DFT results

- LiK₂BP₂ (C2/m): DFT (PBEsol) polycrystalline shear wave velocity 2.566 km/s, Debye temperature Θ_D from the average sound velocity 296.0 K
- Cu₂UAs₂ (P3̄m1), As_Cu× center, cell size N_atoms = 30: DFT (PBEsol) avg. 1NN radial relaxation around the defect (+ outward, − inward) 0.170 angstrom, maximum host-atom displacement 0.238 angstrom
- Hg₃SnSe₄ (Pmn2₁), (010) surface, 15.0 Å thick film: r2SCAN meta-GGA electron affinity χ 3.85 eV
- VNCl₄ (P1̄), Va_N× center, cell size N_atoms = 36: r²SCAN+D3(BJ) avg. 1NN radial relaxation around the defect (+ outward, − inward) -0.539 angstrom, maximum host-atom displacement 0.979 angstrom
- Hf3Co4Si4 (Immm): OFR2 average DOS within approximately ±0.4 eV of the Fermi level 0.642 states/eV per atom
- Ni₂ZrLaGe₂ (P3̄m1): vdW-DF-C09 (remark: doubtful: it includes the strain energy of another functional's geometry) E_form -0.79 eV/atom
- AlNi₂Mo (P4/mmm): DFT-LDA average DOS within approximately ±0.2 eV of the Fermi level 0.806 states/eV per atom, mean magnitude of the group velocity on the Fermi surface 3.887 10⁵ m/s
- Ni2Si (Pmmn), (010) surface, 5.6 Å film: r2SCAN meta-GGA average DOS within approximately ±0.2 eV of the Fermi level 0.641 states/eV per atom
- NiPt₂Fe (P4/mmm), Cd_Ni center, 12.5% Cd-doped: DFT (PBEsol) average DOS within approximately ±0.4 eV of the Fermi level 0.941 states/eV per atom, spin polarization near E_F -54.92 %, total spin moment per cell 36.4 μ_B, maximum local spin moment 3.184 μ_B
- ordered HfS₁.₄Se₀.₆ (Cm), ultrathin sheet, 2 ML: r²SCAN+D3(BJ) electron affinity χ 5.04 eV
- ScInAl2N4 (Pmm2): HSE06 hybrid DFT computed largest spacing between adjacent energy levels near the Fermi level 2.897 eV, computed gap between the highest occupied and lowest unoccupied levels 2.897 eV
- AlNiIrY₂ (Imm2), (100) surface, 6.2 Å thick film: HSE06 hybrid DFT workfunction 3.29 eV
- InZnY₂, thin (110)-oriented layer, approximately 10 Å thick: HSE06 hybrid DFT computed band gap E_g 0.00 eV
- TaNiB (Cmcm), (001) surface, 4.6 Å film: SG4 surface energy 3.56 J/m²
- GaCoFe₂ (P4/mmm): r2SCAN meta-GGA average DOS within approximately ±0.4 eV of the Fermi level 0.513 states/eV per atom, spin polarization near E_F -30.89 %, maximum local spin moment 2.781 μ_B
- Ti2Cu3Al (P63/mmc), (10-10) surface, 8.5 Å film: r2SCAN meta-GGA workfunction 3.97 eV